Within r2SCAN meta-GGA, tetragonal YCdCu (I4mm, tetragonal) is found to have a product of resistivity and electron mean free path in the ab plane of 11.62 10⁻¹⁶ Ω m² and a c-axis resistivity–mean free path product of 12.96 10⁻¹⁶ Ω m².

HfCuZn (Immm) was studied in r2SCAN meta-GGA, where its unit cell dimension a equals 4.272 Å, its b lattice parameter equals 5.912 Å, its unit-cell parameter c equals 7.434 Å, its D_calc equals 10.88 g/cm^3 and its ⟨dNN⟩ equals 2.599 Å.

Within DFT (PBEsol), tetragonal Na2NbO3F (I4mm, tetragonal) (remark: doubtful) is found to have an effective mass of electrons of 0.42 m0.

Within DFT (PBEsol), orthorhombic VRuPtPd (Pmmm, orthorhombic) (remark: without LO-TO splitting) is found to have a highest optical phonon frequency at Γ of 230 cm^-1.

tetragonal Ta2VC3 (P4/nmm, tetragonal) was studied in BEEF-vdW, where its near-Fermi-level density of states (DOS, window half-width ≈ 0.4 eV) equals 0.448 states/eV per atom.

Within r2SCAN meta-GGA, orthorhombic TiMoN2 (Pnnm, orthorhombic) is found to have a mean atomic volume of 9.8 Å³ per atom.

WTaS2Se2 (P-6m2) was studied in HSE06+D3(BJ), where its mean atomic volume equals 18.6 Å³ per atom.

Within HSE06 hybrid DFT, Pb3ZnSe4 (I-42m) is found to have a calculated bandgap energy of 1.23 eV.

orthorhombic Sc2SnO5 (Cmc21, orthorhombic) was studied in HSE06 hybrid DFT, where its mean atomic volume equals 11.8 Å³ per atom.

Sr2ZrTiO6 (C2/m) was studied in r2SCAN+D3(BJ)-ATM, where its E_f equals -3.56 eV/atom.

orthorhombic Al4NP3 (Amm2, orthorhombic) (+0.75% biaxial strain in the (001) plane) was studied in r2SCAN meta-GGA, where its energy difference ΔE with respect to the unstrained lattice equals 0.894 meV per atom and its ⟨σ∥⟩ (tension positive) equals 1.095 GPa.

rhombohedral Ca3MoO6 (R3, rhombohedral) was studied in DFT (PBEsol), where its mean atomic volume equals 13.1 Å³ per atom.

Ir7Rh2 (P-31m) was studied in r2SCAN meta-GGA, where its phonon-limited basal-plane resistivity at 300 K equals 6.873 uOhm cm, its c-axis electron-phonon resistivity at 300 K equals 7.455 uOhm cm, its EPC constant λ equals 0.436 and its average distance an electron travels between collisions at 300 K equals 7.032 nm.

Within rVV10, trigonal V2CrS6 (P-31m, trigonal) is found to have a Poisson's ratio νH in the Hill approximation of 0.251.

Within r2SCAN meta-GGA, cubic Fr2MoCuI6 (Fm-3m, cubic) (remark: not the ground state) is found to have a largest on-site spin moment of 2.605 Bohr magnetons.

Within evGW0@r2SCAN, Ba2NF (R-3m) (at 4 GPa) is found to have a calculated direct band gap of 1.820 eV.

tetragonal ZnPb4Se2Te3 (I-4m2, tetragonal) was studied in r2SCAN meta-GGA, where its lowest zone-centre optic mode frequency (negative when imaginary) equals -31.83 cm^-1.

Within DFT-LDA, rhombohedral ZrTe2 (R-3m, rhombohedral) (-2.4% uniaxial strain along [11-20]) is found to have a near-Fermi-level density of states (DOS, window half-width ≈ 0.2 eV) of 0.312 states/eV per atom and an average Fermi velocity of 4.990 10⁵ m/s.

cubic YPdAg4 (F-43m, cubic) was studied in DFT (PBEsol), where its near-Fermi-level density of states (DOS, window half-width ≈ 0.2 eV) equals 0.614 states/eV per atom, its shear modulus (VRH average) equals 39.18 GPa, its Young's modulus E in the Hill approximation equals 105.5 GPa, its elastic constant C11 equals 164.4 GPa, its elastic constant C12 equals 89.49 GPa and its elastic constant C44 equals 40.39 GPa.

NiRhCu8 (P2/m) was studied in SevenNet-l3i5 (machine-learned potential) (remark: without LO-TO splitting), where its highest optical phonon frequency at Γ equals 267 cm^-1.

tetragonal SrZrN2 (P4/nmm, tetragonal) was studied in DFT (PBEsol), where its calculated direct band gap equals 1.185 eV.

monoclinic CsRb2Ir3S6 (Cm, monoclinic) was studied in DFT (PBEsol), where its ε(0) equals 11.2.

Within HISS+SOC, tetragonal BaNiSn3 (I4mm, tetragonal) is found to have a mean atomic volume of 25.1 Å³ per atom.

Within r2SCAN meta-GGA, orthorhombic Sr3SnSe4 (Cmmm, orthorhombic) is found to have a harmonic average of the effective mass of holes over crystal directions of 0.698 m0, a shear modulus (VRH average) of 28.37 GPa, a Young's modulus E in the Hill approximation of 70.80 GPa, a Poisson's ratio νH in the Hill approximation of 0.247 and a longitudinal wave speed cL in a polycrystal of 4.203 km/s.

cubic Mn6Zn2CN (Fm-3m, cubic) was studied in DFT (PBEsol), where its E_f equals -0.17 eV/atom.

hexagonal Ni3AuSn2 (P6/mmm, hexagonal) was studied in rSCAN, where its near-Fermi-level density of states (DOS, window half-width ≈ 0.2 eV) equals 0.552 states/eV per atom.

SrHfF6 (Fm-3m) (started as R-3) was studied in r2SCAN meta-GGA, where its ε(0) equals 4.9.

orthorhombic Mg2Cd3S5 (Imm2, orthorhombic) (+2% biaxial strain in the (100) plane) was studied in r2SCAN meta-GGA, where its lowest zone-centre optic mode frequency (negative when imaginary) equals 43.93 cm^-1, its mean clamped-ion dielectric constant equals 4.702 and its zero-frequency electronic refractive index (directional average) equals 2.168.

trigonal Mg2PbS3 (P-3m1, trigonal) was studied in r2SCAN+SOC, where its harmonic average of the effective mass of holes over crystal directions equals 0.413 m0.

rhombohedral FrBaF3 (R3c, rhombohedral) was studied in HSE06 hybrid DFT, where its lowest zone-centre optic mode frequency (negative when imaginary) equals 26.80 cm^-1.

Within r2SCAN+D3(BJ), orthorhombic Mg2AlSi (Amm2, orthorhombic) is found to have a near-Fermi-level density of states (DOS, window half-width ≈ 0.2 eV) of 0.215 states/eV per atom, an average Fermi velocity of 8.625 10⁵ m/s, an orientationally averaged unscreened plasma frequency of 4.879 eV and an orientation-averaged ρλ product of 20.14 10⁻¹⁶ Ω m².

Within HSE06 hybrid DFT, monoclinic HfZrSe4 (C2/m, monoclinic) is found to have a calculated bandgap energy of 1.05 eV.